DFT (r2SCAN) run on rhombohedral CoPd3 in R-3m finished: CIELAB lightness L* = 86, color coordinate a* = -1, CIELAB yellow-blue coordinate b* = 4, CIE 1976 a,b chroma = 4
DFT (r2SCAN) run on PdCuGa4 in I4/mcm finished: CIELAB lightness L* = 86, color coordinate a* = -1, CIELAB yellow-blue coordinate b* = 8, CIE 1976 a,b chroma = 8
DFT (r2SCAN) run on cubic ScRuIn3 in Pm-3m finished: CIELAB lightness L* = 75, color coordinate a* = 0.00, CIELAB yellow-blue coordinate b* = 2, CIE 1976 a,b chroma = 2
DFT (r2SCAN) run on hexagonal La6PdGa2 in P-62m finished: CIELAB lightness L* = 82, color coordinate a* = 0.00, CIELAB yellow-blue coordinate b* = 4, CIE 1976 a,b chroma = 4
DFT (r2SCAN) run on cubic Zn28In in I-43m finished: CIELAB lightness L* = 95, color coordinate a* = 0.00, CIELAB yellow-blue coordinate b* = -1, CIE 1976 a,b chroma = 1
DFT (r2SCAN) run on tetragonal Ni6AlGe in P4/mmm finished: CIELAB lightness L* = 86, color coordinate a* = -2, CIELAB yellow-blue coordinate b* = 5, CIE 1976 a,b chroma = 6
r²SCAN+rVV10 run on rhombohedral BaSn2P2 in R-3m finished: CIELAB lightness L* = 75, color coordinate a* = -2, CIELAB yellow-blue coordinate b* = -1, CIE 1976 a,b chroma = 2
DFT (r2SCAN) run on cubic YScCuIn in F-43m finished: CIELAB lightness L* = 71, color coordinate a* = 6, CIELAB yellow-blue coordinate b* = 2, CIE 1976 a,b chroma = 6
DFT (r2SCAN) run on tetragonal V3MnAl2 in P4mm finished: CIELAB lightness L* = 78, color coordinate a* = 0.00, CIELAB yellow-blue coordinate b* = 1, CIE 1976 a,b chroma = 1
DFT (r2SCAN) run on hexagonal BaMg3Zn in P63/mmc finished: CIELAB lightness L* = 82, color coordinate a* = -1, CIELAB yellow-blue coordinate b* = -2, CIE 1976 a,b chroma = 2
DFT (r2SCAN) run on Ti5VC5 in C2/m finished: CIELAB lightness L* = 74, color coordinate a* = 2, CIELAB yellow-blue coordinate b* = 1, CIE 1976 a,b chroma = 2
DFT (r2SCAN) run on monoclinic La5Pt2Ge5 in C2/m finished: CIELAB lightness L* = 74, color coordinate a* = 0.00, CIELAB yellow-blue coordinate b* = 0.00, CIE 1976 a,b chroma = 0.00
DFT (r2SCAN) run on orthorhombic Co3Ge in Cmcm finished: CIELAB lightness L* = 80, color coordinate a* = -4, CIELAB yellow-blue coordinate b* = 3, CIE 1976 a,b chroma = 5
DFT (r2SCAN) run on MgIn(BO3)2 in R-3 finished: CIELAB lightness L* = 33, color coordinate a* = -3, CIELAB yellow-blue coordinate b* = 10, CIE 1976 a,b chroma = 10
DFT (r2SCAN) run on orthorhombic SrCa2Ge4 in Immm finished: CIELAB lightness L* = 66, color coordinate a* = -1, CIELAB yellow-blue coordinate b* = -9, CIE 1976 a,b chroma = 9
DFT (r2SCAN) run on rhombohedral ordered Ta0.5Nb0.5C in R3m finished: CIELAB lightness L* = 79, color coordinate a* = 2, CIELAB yellow-blue coordinate b* = 3, CIE 1976 a,b chroma = 4